Computed values

HISS predicts that a native N interstitial in gallium nitride (net spin 1 μB at charge +2 and 2 μB at charge +1) (remark: such values missed their lab check) has a vertical emission energy if radiative (electron capture at charge +2) of 2.22 eV and a vertical photoionization energy (hole release from charge +2) of 1.84 eV.

hybrid DFT (HSE06) predicts that substitutional Pd on the Hf site in monoclinic hafnium oxide (net spin 0 μB at charge 0 and 1 μB at charge -1) (remark: such energies were too low in their lab check) has a vertical emission energy if radiative (electron capture at charge 0) of 2.14 eV and a vertical photoionization energy (electron release from charge -1) of 4.57 eV.

hybrid DFT (HSE06) gives substitutional Ru on the Al site in aluminum nitride (net spin 0 μB at charge +1 and 1 μB at charge 0) (remark: such energies were too low in their lab check) a vertical emission energy if radiative (electron capture at charge +1) of 2.04 eV, a vertical photoionization energy (electron release from charge 0) of 3.60 eV, a vertical emission energy if radiative (hole capture at charge 0) of 2.00 eV and a vertical photoionization energy (hole release from charge +1) of 3.55 eV.

DFT (r2SCAN) gives an In vacancy in c-indium oxide (on the In site with 6 O neighbours at a mean 2.19 Å, net spin 3 μB at charge +2 and 2 μB at charge +1) (remark: the same atoms are lower as another defect; the spin is unsure; one charge would lose its carrier to a band; such energies were too low in their lab check) a vertical emission energy if radiative (electron capture at charge +2) of 1.29 eV.